proton bound to oxygen at the 180-degree domain wall on (100) in polar orthorhombic (Pca21) Hf0.5Zr0.5O2, unchanged tetragonal pattern, no offset of the polar layers, alternating (001) cation layers, defect of charge +1 at (0.25, 0.75, 0.25) in the nonpolar parent's unit cell, 3-coordinated O site, one defect per 51 Å² of domain wall by r²SCAN on r²SCAN+rVV10 geometries (remark: not checked against measurements; the fixed cell favours places midway through a step; uncorrected for its images' field, which can attract the wall) => binding energy between defect and domain wall, E_b > 0 for attraction 0.071 eV
cleavage of the Sn–O bond by aqueous OH⁻ in the Sn(OH)3-OSn(OH)3 cluster model of SnO2, hydrolysis in 1 M etchant with 4 extra explicit solvent waters by ωB97M-V/C-PCM//B3LYP-D4 (remark: this method missed its lab check; includes the metal's uptake of water; the metal may hold too few waters; forms with a further bridge, which can be much lower, were left out) => ΔG of the reactant complex vs. separated reactants (25 °C) -152.9 kJ mol⁻¹, Gibbs free energy of activation for Sn–O bond cleavage at 25 °C relative to the separated reactants -105.8 kJ mol⁻¹, free energy of the product complex with respect to the isolated reactants at 25 °C -110.8 kJ mol⁻¹
reaction Ru(Me-amd)2(CO)2* + H* → Ru(Me-amd)(CO)2* + HMe-amd* on Ru(0001), HMe-amd: N,N'-dimethylacetamidine, Me-amd: N,N'-dimethylacetamidinate by rev-vdW-DF2 (remark: this method puts whole depositions too far uphill) => reaction energy with each species adsorbed separately -1.40 eV
freestanding (001)-oriented ZrO2 thin film 3 cation layers thick, cut from the ferroelectric orthorhombic Pca2_1 phase, polar c axis, F⁻ adsorption on the positive face and F-for-O substitution on the negative face, 1 of each per 27 Å² surface cell by HSE06 on r²SCAN+rVV10 geometries (remark: not checked against measurements; the k-mesh can miss a band edge) => IP of the P+ surface 6.68 eV, IP (P⁻ surface) 8.11 eV, electron affinity χ of the positively poled surface 2.17 eV, E_vac − E_CBM at the negative polar face 3.60 eV, theoretical VBM–CBM gap (counting any surface states) 4.51 eV
reaction Mo(CH3C(CH2)(CH3)N)((CH3)3CN)(N(CH3)2)2* → Mo((CH3)3CN)(N(CH3)2)2* + CH3C(CH2)(CH3)N* on Mo(111) by RPBE//rev-vdW-DF2 (remark: further bonds break past the saddle) => activation energy from the adsorbed reactant 0.08 eV
W on Ga's site near the interface of amorphous HfO2 on amorphous InGa3Zn2O8, 1.5 Å into the amorphous InGa3Zn2O8 from interface 1 by HISS (remark: one site in one model; shallow levels aren't counted; includes a wider rearrangement of the stack) => energetically favored charge state with the Fermi level at the top of the valence band of amorphous InGa3Zn2O8 3 e, thermodynamically stable charge state for E_F at the a-InGa3Zn2O8 CBM 2 e
wurtzite GaN in P63mc, Mn on Ga's site by HSE06 => nearest-neighbour Mn–N distance, charge state -1 2.06 Å, displacement of Mn from the lattice site in charge state -1 0.01 Å
the reaction Ta((CH3)3CNH)(NH2)* → Ta((CH3)3CNH2)(NH)* on N-terminated ε-TaN(10-11) by harmonic transition-state theory on r²SCAN+rVV10//rev-vdW-DF2 (remark: the same calculation in rev-vdW-DF2 missed its lab check on barriers) => log10 k_f(200 °C) in s⁻¹ -3.2, log10 k_f(300 °C) in s⁻¹ -0.2, log10 k_f(400 °C) in s⁻¹ 1.9, log10 k_b(300 °C) in s⁻¹, backward reaction 2.2
amorphous indium-zinc oxide (1:1 In:Zn), O atom (bonded to 4 Zn; 3.94 Å from the defect) at an O vacancy (charge 0; the missing O was bonded to 1 In and 3 Zn; nearest metals In at 1.5 Å, Zn at 1.7 Å, Zn at 2.4 Å, Zn at 2.4 Å and In at 3.4 Å) by r2SCAN (remark: such values missed their lab check; a learned potential made the glass) => C_Q(¹⁷O) 2.15 MHz, quadrupolar asymmetry parameter η_Q 0.34
SiCl on W(110), periodic surface cell of 1.14 square nanometres by r²SCAN+rVV10//rev-vdW-DF2 => average formation energy per adsorbate at a coverage of 0.9 nm⁻², relative to gas-phase SiH4, HCl and H2 -2.82 eV, average formation energy per adsorbate at a coverage of 3.5 nm⁻², relative to gas-phase SiH4, HCl and H2 -2.86 eV, average formation energy per adsorbate at a coverage of 5.3 nm⁻², relative to gas-phase SiH4, HCl and H2 -2.80 eV, average formation energy per adsorbate at a coverage of 7.0 nm⁻², relative to gas-phase SiH4, HCl and H2 -2.77 eV, average formation energy per adsorbate at a coverage of 8.8 nm⁻², relative to gas-phase SiH4, HCl and H2 -2.56 eV, average formation energy per adsorbate at a coverage of 10.5 nm⁻², relative to gas-phase SiH4, HCl and H2 -2.41 eV
the reaction CuO(Me-amd)* → Cu(Me-amd)* + O* on Cu(111), Me-amd: N,N'-dimethylacetamidinate by RPBE//rev-vdW-DF2 => activation energy from the adsorbed reactant 0.75 eV
amorphous In-Ga-Zn oxide (In:Ga:Zn = 1:2:1), H atom (of a hydroxyl; nearest O at 0.967 and 2.58 Å; its O has Zn at 1.99 Å (which has 4 O), Zn at 2.03 Å (4 O), Zn at 2.09 Å (4 O)) at interstitial H (charge +1; as a hydroxyl; nearest metals Zn at 2.5 Å, Zn at 2.5 Å, Zn at 2.5 Å, Ga at 3.2 Å and Ga at 3.2 Å) by r2SCAN (remark: such values missed their lab check, which had only other elements; a learned potential made the glass) => NQCC C_Q for ²H 0.299 MHz, quadrupolar asymmetry parameter η_Q 0.01
gas-phase reaction GaCl2I → GaClI + Cl by r²SCAN-D4//PBE0-D3(BJ) (remark: not checked against measurements) => bond dissociation enthalpy (BDE) at 298 K 387.0 kJ mol⁻¹
elementary step CH* -> C* + H* on the Rh(111) surface by optB88-vdW//rev-vdW-DF2 (remark: not checked against measurements) => reaction energy with each species adsorbed separately 0.35 eV
rock-salt AlN co-doped with 25 at.% Zn and 25 at.% Ti (cation basis), zero external stress, random alloy modelled by one Al24Zn12Ti12N48 SQS by HSE06 on r²SCAN+rVV10 geometries (remark: this method missed its lab check) => theoretical VBM–CBM gap (counting any defect levels) 1.99 eV
SiCl2SiCl3* → SiCl3* + SiCl2* on TiSi2(021) (C49, Si-term., a < c < b) by optB88-vdW//rev-vdW-DF2 (remark: not checked against measurements) => reaction energy with each species adsorbed separately -0.51 eV
amorphous In-Ga-Zn oxide (In:Ga:Zn = 1:1:2), Ga atom (bonded to 4 O; 3.47 Å from the defect) at an O vacancy (charge +2; the missing O was bonded to 1 In, 1 Ga and 2 Zn; nearest metals Zn at 2.4 Å, Zn at 2.4 Å, Ga at 2.6 Å, Zn at 3.3 Å and Ga at 3.4 Å) by LAK on r²SCAN geometries (remark: such values missed their lab check; a learned potential made the glass; includes a lasting rearrangement of the glass) => ⁷¹Ga quadrupole coupling C_Q (eQV_zz/h) -14.0 MHz
rhodium monosilicide in Pnma, orthorhombic, O trapped at a vacancy of Si, 2 Si and 1 Rh around the oxygen atom by r2SCAN => smallest ħω of the three localized O modes in a rigid host lattice 39 meV, second-lowest of the three local vibrational mode energies of O (host atoms fixed) 49 meV, highest of the three localised-mode energies of oxygen (frozen host) 51 meV
ditantalum carbide in P-3m1, trigonal, vacancy-mediated migration of nickel, Ta-site substitutional–vacancy pair, vacancy also on the Ta site by r2SCAN => m_Ni, lowest-energy state 0.0 μB, relaxation volume in the lowest-energy state -6.0 Å^3, d_min(Ni-C) in the lowest-energy configuration 2.06 Å
the gas-phase reaction SiCl3N(CH3)2 → CH3NCH2 + SiHCl3 by ωB97M-V//PBE0-D3(BJ) (remark: this method missed its lab check on main-group barriers) => single-step activation enthalpy at 298 K 318.7 kJ mol⁻¹
germanium-I, substitutional copper, N↑ − N↓ equivalent to 2 μB at q = -1 and 1 μB at q = -2 by r2SCAN (remark: the spin is unsure; depends on the cell's size; the carrier changes its orbital on the way; such barriers missed their lab check, and real ones can be far lower) => nonradiative electron capture barrier in the Marcus approximation, charge state -1 before capture 0.11 eV, hole capture barrier from Marcus theory (initial charge state -2) 0.62 eV
second transition state in the aqueous oxidation of the In-P bond of In(OH)2(H2O)-PH2 (a cluster model of InP) by Cl2, 3 further explicit waters, etchant at 1 mol/L, multistep oxidation; at this point: In-P breaks by ωB97M-V/SMD//B3LYP-D4 => WBI of the In–P bond to the leaving group 0.17, intrinsic atomic orbital (IAO) charge on the In center 1.57 e, leaving-phosphorus IAO charge 0.37 e
reaction [FeCl3(H2O)3] ⇌ [FeCl3(OH)]⁻ + 2 H2O + H⁺ in aqueous solution by PBE0-D3(BJ)/SMD//B3LYP-D4 with no outer waters and a literature proton hydration energy (remark: the same calculation in ωB97M-V/SMD missed its lab check; the method's mean absolute error on like measurements is 4.1 log units) => acid dissociation constant (pKa) at 25 °C -1.5
HexSH adsorbed on hydroxylated α-Al2O3(0001), with 15.3 bridging OH per nm², not dissociated, surface concentration 0.73E14 cm-2 by r²SCAN+rVV10 (remark: not checked against measurements) => E_slab+ads − E_slab − E_ads,free -0.82 eV